Compound  Case  Theory  Remark  Result
reduced-density amorphous InGaZnO4 (ρ = 4.75 g cm⁻³)  O atom (bonded to 1 In, 1 Ga and 1 Zn at 1.81 to 2.07 Å), undefected host, quenched structure no. 8  DFT (r2SCAN)  such values missed their lab check; a learned potential made the glass  oxygen-17 quadrupolar coupling C_Q 5.10 MHz; quadrupolar asymmetry 0.61
α-cristobalite SiO2(101) with 4.9 single silanols per nm²  loss peak (mostly the O-H stretch of OH bonded to Si) in the infrared difference spectrum (after less before, reacting groups only, field normal to the surface, 20 cm-1 line width) of the step O-H* + GaMe3 → O-GaMe2* + CH4, 1.6 nm² cell  r2SCAN+rVV10  not checked against measurements; the product may have lower forms  IR band strength lost per cell, taken as that of one line with the same peak amplitude 8.9 km/mol